Simulation summary

Task: estimate the harmonic transition-state theory on optB88-vdW//rev-vdW-DF2 result for the elementary step CH3CH2CH2C* + * → CH3CH2CHC* + H* on RuAl(100) with Al termination (remark: the same calculation in rev-vdW-DF2 missed its lab check on barriers).
Answer: log10 of the forward rate constant in s⁻¹ (200 °C) 8.2, log10 of the forward rate constant in s⁻¹ (300 °C) 9.0, log10 of the forward rate constant in s⁻¹ (400 °C) 9.6 and log10 of the backward rate constant in s⁻¹ (300 °C, per site at unit coverages) 8.3

Q: What does harmonic transition-state theory on RPBE//rev-vdW-DF2 give for the reaction of surface-bound MoNCl3 with one hydrogen adatom that leaves MoNCl2 and HCl adsorbed on the Mo/N-terminated (001) face of beta-phase Mo2N (remark: the program warned about an electronic state; only an estimate, as no saddle converged)?
A: The log10 of the forward rate constant in s⁻¹ (200 °C, per site at unit coverages) is -8.8, the log10 of the forward rate constant in s⁻¹ (300 °C, per site at unit coverages) is -4.9, the log10 of the forward rate constant in s⁻¹ (400 °C, per site at unit coverages) is -2.1 and the log10 of the backward rate constant in s⁻¹ (300 °C, per site at unit coverages) is 10.5.

Q: What does harmonic transition-state theory on r²SCAN+rVV10//rev-vdW-DF2 give for the dissociation of adsorbed SiH2CH3 to adsorbed CH3 and SiH2 on Si-terminated TiSi(210) (lattice constants b < c < a) (remark: the same calculation in rev-vdW-DF2 missed its lab check on barriers)?
A: The log10 of the forward rate constant in s⁻¹ (200 °C) is -1.8, the log10 of the forward rate constant in s⁻¹ (300 °C) is 0.7, the log10 of the forward rate constant in s⁻¹ (400 °C) is 2.6 and the log10 of the backward rate constant in s⁻¹ (300 °C, per site at unit coverages) is 6.9.

Task: estimate the harmonic transition-state theory on optB88-vdW//rev-vdW-DF2 result for SiHCl2(ads) → SiCl2(ads) + H(ads) on Si-terminated IrSi(011) (axes b < a < c) (remark: the same calculation in rev-vdW-DF2 missed its lab check on barriers; a lower path, on which other bonds change too, may exist).
Answer: log10 of the forward rate constant in s⁻¹ (200 °C) 9.1, log10 of the forward rate constant in s⁻¹ (300 °C) 9.9, log10 of the forward rate constant in s⁻¹ (400 °C) 10.4 and log10 of the backward rate constant in s⁻¹ (300 °C, per site at unit coverages) 7.2

Q: What does harmonic transition-state theory on optB88-vdW//rev-vdW-DF2 give for the reaction C6H6* → cyclo[CCHCHCHCHCH]* + H* on Si-terminated C54-TiSi2(111) (remark: the same calculation in rev-vdW-DF2 missed its lab check on barriers)?
A: The log10 of the forward rate constant in s⁻¹ (200 °C) is 0.5, the log10 of the forward rate constant in s⁻¹ (300 °C) is 2.5, the log10 of the forward rate constant in s⁻¹ (400 °C) is 3.9, the log10 of the backward rate constant in s⁻¹ (300 °C, per site at unit coverages) is 3.3 and the log10 of the reaction probability per collision from the gas (300 °C) is -7.9.

Task: estimate the harmonic transition-state theory on RPBE//rev-vdW-DF2 result for the dissociation of adsorbed Mo(acac)3 into adsorbed Mo(CH3C(O)CC(CH3)O)(acac)2 and adsorbed H on Mo(110) (acac: acetylacetonate).
Answer: log10 of the forward rate constant in s⁻¹ (200 °C) 8.0, log10 of the forward rate constant in s⁻¹ (300 °C) 9.0, log10 of the forward rate constant in s⁻¹ (400 °C) 9.7, log10 of the backward rate constant in s⁻¹ (300 °C, per site at unit coverages) 8.1 and log10 of the reaction probability per collision from the gas (300 °C) 0.0

Task: estimate the harmonic transition-state theory on rev-vdW-DF2 result for the surface reaction NBN_ads → BN_ads + N_ads on single-crystal Ir(211) (remark: this method missed its lab check on barriers; the barrier may be too low, as DFT didn't follow the whole path).
Answer: log10 of the forward rate constant in s⁻¹ (200 °C) 7.0, log10 of the forward rate constant in s⁻¹ (300 °C) 8.1, log10 of the forward rate constant in s⁻¹ (400 °C) 8.8 and log10 of the backward rate constant in s⁻¹ (300 °C, per site at unit coverages) -1.1

Q: What does harmonic transition-state theory on RPBE//rev-vdW-DF2 give for the reaction TaN* → Ta* + N* on N-terminated ε-TaN(10-11) (remark: the barrier may be far too high, as the path may not begin at the reactant's lowest pose)?
A: The log10 of the forward rate constant in s⁻¹ (200 °C) is -5.7, the log10 of the forward rate constant in s⁻¹ (300 °C) is -2.4, the log10 of the forward rate constant in s⁻¹ (400 °C) is -0.1 and the log10 of the backward rate constant in s⁻¹ (300 °C, per site at unit coverages) is 8.7.

Q: What does harmonic transition-state theory on rev-vdW-DF2 give for decomposition of adsorbed CCHOH to adsorbed CHC and adsorbed OH on the Ru(0001) surface (remark: this method missed its lab check on barriers)?
A: The log10 of the forward rate constant in s⁻¹ (200 °C) is 6.5, the log10 of the forward rate constant in s⁻¹ (300 °C) is 7.6, the log10 of the forward rate constant in s⁻¹ (400 °C) is 8.4 and the log10 of the backward rate constant in s⁻¹ (300 °C, per site at unit coverages) is 2.2.

Q: What does harmonic transition-state theory on optB88-vdW//rev-vdW-DF2 give for the reaction cyclo[CH(SiH)CHCHCHCH]* → cyclo[CH(Si)CHCHCHCH]* + H* on Si-terminated tetragonal MoSi2(112) (remark: the same calculation in rev-vdW-DF2 missed its lab check on barriers; the surface itself rearranges; the barrier may be too low, as DFT didn't follow the whole path)?
A: The log10 of the forward rate constant in s⁻¹ (200 °C) is 6.0, the log10 of the forward rate constant in s⁻¹ (300 °C) is 7.4, the log10 of the forward rate constant in s⁻¹ (400 °C) is 8.4 and the log10 of the backward rate constant in s⁻¹ (300 °C, per site at unit coverages) is 6.2.

Task: estimate the harmonic transition-state theory on r²SCAN+rVV10//rev-vdW-DF2 result for the dissociation step *CCCC → *CCC + *C on the Si-terminated (111) facet of CoSi2 (remark: the same calculation in rev-vdW-DF2 missed its lab check on barriers; the surface itself rearranges; the saddle has no imaginary mode on a rigid slab).
Answer: log10 of the forward rate constant in s⁻¹ (200 °C) -6.6, log10 of the forward rate constant in s⁻¹ (300 °C) -3.1, log10 of the forward rate constant in s⁻¹ (400 °C) -0.7 and log10 of the backward rate constant in s⁻¹ (300 °C, per site at unit coverages) 9.1

Task: estimate the harmonic transition-state theory on optB88-vdW//rev-vdW-DF2 result for the ligand-dissociation step Ni(CH3N(CH3)CH2C(CH3)O)* ⟶ Ni* + CH3N(CH3)CH2C(CH3)O* at the Ni(111) surface (remark: the same calculation in rev-vdW-DF2 missed its lab check on barriers; close to its periodic image, so may depend on the cell's size).
Answer: log10 of the forward rate constant in s⁻¹ (200 °C) 3.4, log10 of the forward rate constant in s⁻¹ (300 °C) 4.7, log10 of the forward rate constant in s⁻¹ (400 °C) 5.6 and log10 of the backward rate constant in s⁻¹ (300 °C, per site at unit coverages) 9.8

Task: estimate the harmonic transition-state theory on r²SCAN+rVV10//rev-vdW-DF2 result for the reaction Rh(MeCp)(chd)* → Rh(MeCp)* + chd* on Rh(211) (chd: 1,3-cyclohexadiene) (remark: the same calculation in rev-vdW-DF2 missed its lab check on barriers; DFT didn't follow the whole path; the slab's lower magnetic state isn't used).
Answer: log10 of the forward rate constant in s⁻¹ (200 °C) 11.8, log10 of the forward rate constant in s⁻¹ (300 °C) 12.0, log10 of the forward rate constant in s⁻¹ (400 °C) 12.2, log10 of the backward rate constant in s⁻¹ (300 °C, per site at unit coverages) -7.8 and log10 of the reaction probability per collision from the gas (300 °C) 0.0

Task: estimate the harmonic transition-state theory on optB88-vdW//rev-vdW-DF2 result for the reaction Al(CH3CH(CH2)CH3)(Cp)* → Al(Cp)* + CH3CH(CH2)CH3* on Al-terminated Al3Ti(110) (remark: the same calculation in rev-vdW-DF2 missed its lab check on barriers; no saddle, as the path falls straight to the products).
Answer: log10 of the forward rate constant in s⁻¹ (200 °C) 12.0, log10 of the forward rate constant in s⁻¹ (300 °C) 12.1, log10 of the forward rate constant in s⁻¹ (400 °C) 12.2 and log10 of the backward rate constant in s⁻¹ (300 °C, per site at unit coverages) 11.8

Task: estimate the harmonic transition-state theory on RPBE//rev-vdW-DF2 result for the reaction Ti(NH2)Cl* → Ti(NH2)* + Cl* on N/Ti-terminated TiN(100).
Answer: log10 of the forward rate constant in s⁻¹ (200 °C) -4.1, log10 of the forward rate constant in s⁻¹ (300 °C) -1.2, log10 of the forward rate constant in s⁻¹ (400 °C) 0.9 and log10 of the backward rate constant in s⁻¹ (300 °C, per site at unit coverages) 11.4

Task: estimate the harmonic transition-state theory on rev-vdW-DF2 result for the reaction Ru(dmbd)(CO)3* → Ru(CO)3* + dmbd* on Ru/Si-terminated CsCl-type RuSi(110) (dmbd: 2,3-dimethylbutadiene) (remark: this method missed its lab check on barriers; the path may rise further; only an estimate, as no saddle converged).
Answer: log10 of the forward rate constant in s⁻¹ (200 °C) 5.1, log10 of the forward rate constant in s⁻¹ (300 °C) 6.3, log10 of the forward rate constant in s⁻¹ (400 °C) 7.1, log10 of the backward rate constant in s⁻¹ (300 °C, per site at unit coverages) -7.9 and log10 of the reaction probability per collision from the gas (300 °C) -4.6

Q: What does harmonic transition-state theory on optB88-vdW//rev-vdW-DF2 give for RhCl(CO)* ⟶ Rh(CO)* + Cl* at the Si-terminated (011) facet of RhSi (MnP structure type, lattice constants b < a < c) (remark: the same calculation in rev-vdW-DF2 missed its lab check on barriers)?
A: The log10 of the forward rate constant in s⁻¹ (200 °C) is 9.6, the log10 of the forward rate constant in s⁻¹ (300 °C) is 10.1, the log10 of the forward rate constant in s⁻¹ (400 °C) is 10.5 and the log10 of the backward rate constant in s⁻¹ (300 °C, per site at unit coverages) is 8.0.

Q: What does harmonic transition-state theory on r²SCAN+rVV10//rev-vdW-DF2 give for the reaction Pt(MeCp)(CH3)2* → Pt(MeCp)(CH3)* + CH3* on Pt(111) (remark: the same calculation in rev-vdW-DF2 missed its lab check on barriers)?
A: The log10 of the forward rate constant in s⁻¹ (200 °C) is 6.1, the log10 of the forward rate constant in s⁻¹ (300 °C) is 7.3, the log10 of the forward rate constant in s⁻¹ (400 °C) is 8.2 and the log10 of the backward rate constant in s⁻¹ (300 °C, per site at unit coverages) is 3.0.

Q: What does harmonic transition-state theory on optB88-vdW//rev-vdW-DF2 give for CNH* → NH* + C* on Al/Co-terminated CoAl(110) (remark: the same calculation in rev-vdW-DF2 missed its lab check on barriers)?
A: The log10 of the forward rate constant in s⁻¹ (200 °C) is 0.5, the log10 of the forward rate constant in s⁻¹ (300 °C) is 2.5, the log10 of the forward rate constant in s⁻¹ (400 °C) is 3.9 and the log10 of the backward rate constant in s⁻¹ (300 °C, per site at unit coverages) is 1.3.

Task: estimate the harmonic transition-state theory on rev-vdW-DF2 result for CH3C(ads) → CH2C(ads) + H(ads) on IrAl(110) with mixed Al/Ir termination (remark: this method missed its lab check on barriers).
Answer: log10 of the forward rate constant in s⁻¹ (200 °C) 4.2, log10 of the forward rate constant in s⁻¹ (300 °C) 5.5, log10 of the forward rate constant in s⁻¹ (400 °C) 6.4 and log10 of the backward rate constant in s⁻¹ (300 °C, per site at unit coverages) 5.2

Task: estimate the harmonic transition-state theory on rev-vdW-DF2 result for the reaction AlH(N(CH3)2)* → Al(N(CH3)2)* + H* on Al/Ni-terminated NiAl(110) (remark: this method missed its lab check on barriers).
Answer: log10 of the forward rate constant in s⁻¹ (200 °C) 11.2, log10 of the forward rate constant in s⁻¹ (300 °C) 11.7, log10 of the forward rate constant in s⁻¹ (400 °C) 12.1 and log10 of the backward rate constant in s⁻¹ (300 °C, per site at unit coverages) 11.2

Task: estimate the harmonic transition-state theory on r²SCAN+rVV10//rev-vdW-DF2 result for the elementary step SiBrCl2* + * → SiBrCl* + Cl* on NbSi2(10-12) with Si termination (remark: the same calculation in rev-vdW-DF2 missed its lab check on barriers).
Answer: log10 of the forward rate constant in s⁻¹ (200 °C) 9.8, log10 of the forward rate constant in s⁻¹ (300 °C) 10.3, log10 of the forward rate constant in s⁻¹ (400 °C) 10.6 and log10 of the backward rate constant in s⁻¹ (300 °C, per site at unit coverages) 6.7

Task: estimate the harmonic transition-state theory on rev-vdW-DF2 result for the H-elimination step BH2N(C(CH3)(NCH3))(CH3)(ad) → BHN(C(CH3)(NCH3))(CH3)(ad) + H(ad) on Co(0001) (remark: this method missed its lab check on barriers).
Answer: log10 of the forward rate constant in s⁻¹ (200 °C) 11.2, log10 of the forward rate constant in s⁻¹ (300 °C) 11.5, log10 of the forward rate constant in s⁻¹ (400 °C) 11.8, log10 of the backward rate constant in s⁻¹ (300 °C, per site at unit coverages) 11.5 and log10 of the reaction probability per collision from the gas (300 °C) 0.0

Task: estimate the harmonic transition-state theory on RPBE//rev-vdW-DF2 result for Al(N(CH3)2)2I* → Al(N(CH3)2)I* + N(CH3)2* on the Al/Sc-terminated Al3Sc(111) surface.
Answer: log10 of the forward rate constant in s⁻¹ (200 °C) 6.0, log10 of the forward rate constant in s⁻¹ (300 °C) 7.2, log10 of the forward rate constant in s⁻¹ (400 °C) 8.1, log10 of the backward rate constant in s⁻¹ (300 °C, per site at unit coverages) 5.3 and log10 of the reaction probability per collision from the gas (300 °C) -8.2